| formula | space group | functional | remark | theoretical band gap [eV] | observed |
|---|---|---|---|---|---|
| Na2USiO6 | P4_2/m | HSE06 | - | 4.18 | - |
| Co2RuTa4Se12 | C2/m | HSE06 | - | 0.00 | - |
| TiCuAl2 | P4/mmm | r²SCAN | - | 0.00 | - |
| MgSn2F6 | P21/c | HSE06 | - | 5.23 | - |
| Li2CeS3 | C2/m | HSE06 | - | 2.33 | - |
| Sm3CuGeS7 | P6_3 | r²SCAN | 4f levels left out | 1.99 | band gap = 2.29 eV (hexagonal, approximate) |
| rock-salt indium(III) nitride | Fm-3m | HSE06 | - | 0.96 | InN (wurtzite, P63mc): band gap = 0.7 eV (298 K, approximate) |
| CeSc2WO8 | Cmmm | HSE06 | - | 3.59 | - |